First-principles data

According to r2SCAN, decohesion at a (001) layer of iridium atoms substituting for molybdenum in molybdenum disilicide (I4/mmm) (C11b structure, 2.44 Ir per nm² or 1 per 4 primitive cells of the plane, neutral cell, cut between atomic planes 1.33 Å apart, with Si outermost on both sides) (remark: not checked against measurements) has a rigid ΔW<sub>sep</sub> per Ir atom (doped minus pure crystal) of -1.30 eV, a maximum traction under rigid separation of 33.2 GPa and a relative change in peak traction with respect to the pure crystal of -6.0 %.